Simulation summary

transition-state theory on r2SCAN+rVV10 predicts that the reaction O-[C4H12NSi]* + MoCp2H2 → O-MoH(C5H5)2* + [C4H12NSi]H (MoCp2H2 = bis(cyclopentadienyl)dihydridomolybdenum) at a full inhibitor layer of bis(dimethylamino)dimethylsilane (bound by SiMe2(NMe2)2 + H* → SiC4H12N* + C2H7N; 1.8 per nm²), less one molecule per cell, on a-Al<sub>2</sub>O<sub>3</sub> (7.2 OH/nm²) (10 Pa gas pressure, 1.11 nm² cell) (remark: not checked against measurements; from a constrained structure, not a true saddle; one patch of a glass that a learned potential made; the slab has a lower form; with estimated vibrations) has a log10 of the net rate per site in s⁻¹ at 150 °C, ignoring competing reactions of -26.7, a log10 of the net rate per site in s⁻¹ at 250 °C, ignoring competing reactions of -21.9 and a log10 of the net rate per site in s⁻¹ at 350 °C, ignoring competing reactions of -18.6.
transition-state theory on r2SCAN+rVV10 gives the reaction [C2H3O2]* + HfCp(NMe2)3 → NMe2* + [C2H3O2]Hf(C5H5)(NMe2)2 (HfCp(NMe2)3 = (cyclopentadienyl)tris(dimethylamido)hafnium) at a full inhibitor layer of acetic acid (bound by AcOH + NH2* → C2H3O2* + NH3; 4.3 per nm²) on amorphous Si3N4 with 4.3 NH2 and 4.3 NH per nm² (1.16 nm² cell, gas at 10 Pa) (remark: not checked against measurements; a higher saddle may lie on the way; its edge-sharing tetrahedra may be unusually reactive; one patch of a glass that a learned potential made; the slab has a lower form; with estimated vibrations) a log10 of the net rate per site in s⁻¹ at 150 °C, ignoring competing reactions of -34.0, a log10 of the net rate per site in s⁻¹ at 250 °C, ignoring competing reactions of -28.3 and a log10 of the net rate per site in s⁻¹ at 350 °C, ignoring competing reactions of -24.4.
transition-state theory on rev-vdW-DF2//r2SCAN+rVV10 gives the reaction SiMe2(nBu)(NMe2) → SiMe2(nBu)* + NMe2* (SiMe2(nBu)(NMe2) = butyl(dimethylamino)dimethylsilane) on a-HfO<sub>2</sub> (6.7 OH/nm²) (10 Pa gas pressure, 1.19 nm² cell) (remark: this method missed its lab check on sticking probabilities; a lower path may exist; crowded by its periodic images; one patch of a glass that a learned potential made; the product can fall back, so it assumes a further step that takes 1 s; with estimated vibrations) a log10 of the net rate per site in s⁻¹ at 150 °C, ignoring competing reactions of -24.4, a log10 of the net rate per site in s⁻¹ at 250 °C, ignoring competing reactions of -23.1, a log10 of the net rate per site in s⁻¹ at 350 °C, ignoring competing reactions of -22.2 and a log10 of the net rate per site in s⁻¹ at 450 °C, ignoring competing reactions of -21.5.
transition-state theory on r2SCAN+rVV10 predicts that the reaction HfCp(NMe2)3 → Hf(C5H5)(NMe2)2* + NMe2* (HfCp(NMe2)3 = (cyclopentadienyl)tris(dimethylamido)hafnium) at a full inhibitor layer of 1-hexyne (bound by BuCCH → C6H9* + ½ H2; 6.3 per nm²) on clean (0001) facet of Ru (10 Pa gas pressure, 1.57 nm² cell) (remark: not checked against measurements; a surface atom is drawn up, over an unknown barrier; from a constrained structure, not a true saddle; the final products' energy is unknown; with estimated vibrations) has a log10 of the net rate per site in s⁻¹ at 150 °C, ignoring competing reactions of -115.1, a log10 of the net rate per site in s⁻¹ at 250 °C, ignoring competing reactions of -94.4 and a log10 of the net rate per site in s⁻¹ at 350 °C, ignoring competing reactions of -80.3.
transition-state theory on optB88-vdW//r2SCAN+rVV10 predicts that the reaction triazole → C2H2N3* + H* (by C-H scission; triazole = 1,2,4-triazole) on bare Cu(111) (0.88 nm² cell, gas at 10 Pa) (remark: r2SCAN+rVV10 missed its lab check on sticking probabilities; assumes that the H is carried off; with estimated vibrations) has a log10 of the net rate per site in s⁻¹ at 150 °C, ignoring competing reactions of -4.8, a log10 of the net rate per site in s⁻¹ at 250 °C, ignoring competing reactions of -3.8, a log10 of the net rate per site in s⁻¹ at 350 °C, ignoring competing reactions of -3.1 and a log10 of the net rate per site in s⁻¹ at 450 °C, ignoring competing reactions of -2.6.
transition-state theory on HSE06-D3(BJ)//r2SCAN+rVV10 predicts that the reaction AsH3 → AsH2* + H* (with the H going to the surface's O, opening one of the surface's Si-O bonds) on a-SiO<sub>2</sub> (4.1 OH/nm²) (10 Pa gas pressure, 1.45 nm² cell) (remark: r2SCAN+rVV10 missed its lab check on sticking probabilities; one patch of a glass that a learned potential made; the product can fall back, so it assumes a further step that takes 1 s; the slab has a lower form) has a log10 of the net rate per site in s⁻¹ at 150 °C, ignoring competing reactions of -19.5, a log10 of the net rate per site in s⁻¹ at 250 °C, ignoring competing reactions of -17.6, a log10 of the net rate per site in s⁻¹ at 350 °C, ignoring competing reactions of -16.5 and a log10 of the net rate per site in s⁻¹ at 450 °C, ignoring competing reactions of -15.7.
transition-state theory on r2SCAN+rVV10 predicts that the reaction C7H5O* + H2O → benzaldehyde + OH* at a full inhibitor layer of benzaldehyde (bound by benzaldehyde → C7H5O* + ½ H2; 2.0 per nm²) on bare W(110) (1.48 nm² cell, gas at 10 Pa) (remark: this method missed its lab check on layers' densities and losses; includes a rearrangement of the surface; the loss may only thin the layer) has a log10 of the net rate per site in s⁻¹ at 150 °C, ignoring competing reactions of -37.6, a log10 of the net rate per site in s⁻¹ at 250 °C, ignoring competing reactions of -26.4, a log10 of the net rate per site in s⁻¹ at 350 °C, ignoring competing reactions of -19.3 and a log10 of the net rate per site in s⁻¹ at 450 °C, ignoring competing reactions of -15.3.
transition-state theory on rev-vdW-DF2//r2SCAN+rVV10 gives the reaction O-[C3H9Si]* + MoO2Cl2 → O-MoOCl2(O[C3H9Si])* at a full inhibitor layer of (dimethylamino)trimethylsilane (bound by SiMe3(NMe2) + H* → SiC3H9* + C2H7N; 3.9 per nm²) on a-Ta<sub>2</sub>O<sub>5</sub> (4.7 OH/nm²) (10 Pa gas pressure, 1.27 nm² cell) (remark: not checked against measurements; one patch of a glass that a learned potential made; the product can fall back, so it assumes a further step that takes 1 s; the slab has a lower form; with estimated vibrations) a log10 of the net rate per site in s⁻¹ at 250 °C, ignoring competing reactions of -22.2, a log10 of the net rate per site in s⁻¹ at 400 °C, ignoring competing reactions of -19.3 and a log10 of the net rate per site in s⁻¹ at 550 °C, ignoring competing reactions of -18.4.